First-principles data

ordered Mg<sub>0.25</sub>Cd<sub>0.5</sub>Zn<sub>0.25</sub>O (space group Imma, no. 74), n-type carriers / r²SCAN + spin-orbit coupling (remark: The undoped crystal's own electrons and holes change the coefficient by 10 μV/K or more up to 10¹⁸ per cm³ at 900 K, and the second set's often at heavier doping and lower temperature too. Those values hang on the gap, and on giving electrons and holes the same relaxation time. r2SCAN usually makes a gap too narrow. HSE06 gives these bands a gap of 1.92 eV) / Seebeck coefficient at 600 K (doping 1e+18 per cm³): -382 μV/K / Seebeck coefficient at 600 K (doping 1e+19 per cm³): -194 μV/K / Seebeck coefficient at 600 K (doping 1e+20 per cm³): -62 μV/K
Pb2CdO2Cl2 (space group C2/m), holes / HSE06 + spin-orbit coupling / Seebeck coefficient at 600 K (doping 1e+18 per cm³): 675 μV/K / Seebeck coefficient at 600 K (doping 1e+19 per cm³): 478 μV/K / Seebeck coefficient at 600 K (doping 1e+20 per cm³): 286 μV/K / Seebeck coefficient at 600 K (doping 1e+21 per cm³): 128 μV/K
BaCaTe2 (space group R-3m), electrons / HSE06 + spin-orbit coupling / Seebeck coefficient at 600 K (doping 1e+18 per cm³): -573 μV/K / Seebeck coefficient at 600 K (doping 1e+19 per cm³): -376 μV/K / Seebeck coefficient at 600 K (doping 1e+20 per cm³): -188 μV/K / Seebeck coefficient at 600 K (doping 1e+21 per cm³): -57 μV/K
La<sub>3</sub>AgSiS<sub>7</sub> (space group P6<sub>3</sub>, no. 173), free holes / r²SCAN + spin-orbit coupling / Seebeck coefficient at 600 K (doping 1e+18 per cm³): 713 μV/K / Seebeck coefficient at 600 K (doping 1e+19 per cm³): 515 μV/K / Seebeck coefficient at 600 K (doping 1e+20 per cm³): 318 μV/K / Seebeck coefficient at 600 K (doping 1e+21 per cm³): 130 μV/K